First-principles data

formula, space group, system, method, remark, result
dissociation of SnFCl₃⁻ into SnFCl₂⁻ and Cl in the gas phase, -, -, ωB97M-V//ωB97X-D3(BJ), not checked against measurements, 0 K dissociation energy 1.95 eV
gas-phase dissociative electron attachment e⁻ + WF5(NHtBu) → WF5 + NHtBu⁻, -, -, ωB97M-V//ωB97X-D3(BJ), not checked against measurements, 0 K thermochemical threshold energy 2.41 eV
gaseous Se(CF3), -, name: (trifluoromethyl)selenium, ωB97X-D3(BJ), -, distance between Se and C 1.952 Å
one Au atom on free-standing graphene with a single C vacancy whose 3 rim atoms are replaced by N, -, -, HSE06+rVV10 on r²SCAN+rVV10 geometries, the same calculation in r2SCAN+rVV10 missed its lab check, "binding strength at the deepest site, measured from the isolated atom (positive if bound) 1.56 eV; E_TS − E_free atom for penetration through the sheet 2.48 eV; energy relative to an adatom on the pristine sheet at its deepest site -1.26 eV; transition-state energy for passing through the sheet, relative to an adatom on the pristine sheet 2.79 eV"
Mo-site Hf paired with a neighbouring S vacancy in free-standing ML 2H-MoS₂, -, -, rev-vdW-DF2, -, ground-state charge for electron chemical potential at midgap -1 e
the aqueous oxidation of the Si-Ge bond of Si(OSiH3)2(GeH3)-GeH3 (a cluster model of SiGe under its native oxide) by H2O2, -, "3 further explicit waters, etchant at 1 mol/L, multistep oxidation", PBE0-D3(BJ)/SMD//B3LYP-D4, this method missed its lab check, "Gibbs free energy of the reactant complex relative to the separated reactants at 25 °C 30.9 kJ/mol; Gibbs energy of the addition intermediate at 25 °C measured from the isolated reactants 71.0 kJ/mol; Gibbs energy of the second transition state relative to the separated reactants (Ge-O forms, Si-Ge breaks, O-O breaks and 2 H transfers, 25 °C) 88.3 kJ/mol; product-complex free energy at 25 °C, referenced to the free reactants -428.6 kJ/mol"
monoclinic gallium sesquioxide, -, "substitutional Hg on the Ga site (HgGa), Ga site with 6 O ligands, mean bond length 2.00 Å, net spin moment 2 μB when the charge is +1 and 1 μB when it is 0", r²SCAN, "from an extrapolated curve; such barriers missed their lab check, and real ones can be far lower", "classical barrier to electron trapping by the defect in charge state +1, from configuration-coordinate curves 1.14 eV; Marcus barrier for electron capture in charge state +1 1.17 eV"
B2 YIn, Pm-3m, r2SCAN structure, GGA-PBEsol, -, ρ₀λ product (constant mean free path approximation) 21.5 ×10⁻¹⁶ Ω m²
F_O defect in a-In-Ga-Zn-O with a cation ratio of In:Ga:Zn = 3:1:2, -, "n-type limit (E_F at the CBM), ½F₂ and ½O₂ reservoirs, O site with pre-defect bonds to In of 2.10, 2.18, 2.21 and 2.27 Å", HSE06 (relaxed in HSE06), a learned potential made the glass; not checked against measurements; one site in one model; includes a lasting rearrangement of the glass, charged-state formation energy (q = -1) 1.39 eV
"Mo_4 on F-terminated TiN(111), F filling every site of the next N layer", -, -, r²SCAN+rVV10, "an idealized termination; this method missed its lab check; reactions weren't searched for, so a lower one may exist", energy of the surface-bond-breaking configuration relative to the lowest-energy intact configuration -4.46 eV
first transition state for Ge-O bond cleavage by F⁻ in the GeO₂ cluster model Ge(OH)₃-OGeH₃ in water, -, "3 further explicit waters, etchant at 1 mol/L, associative path; at this point: Ge-F forms", ωB97M-V/SMD//B3LYP-D4, -, Wiberg bond index of the Ge–O bond to the leaving group 0.74; q_IAO(central Ge) 1.74 e; IAO charge on the leaving O -0.93 e; Wiberg index for the partially formed Ge-F bond 0.14
alpha-Al2O3, R-3c, "F migration by the interstitial mechanism, path: the lowest for long-range travel, charge -1", GGA-PBEsol, not checked against measurements, lowest eigenvalue of the saddle-point elastic dipole tensor relative to the orientation-averaged ground state (positive for lattice expansion) -3.6 eV; intermediate principal value of the saddle-point elastic dipole tensor relative to the orientation-averaged ground state (positive = expansive) 3.1 eV; largest eigenvalue of ΔP_ij = P_ij(saddle) − ⟨P_ij(ground state)⟩ averaged over orientations (positive for lattice expansion) 14.5 eV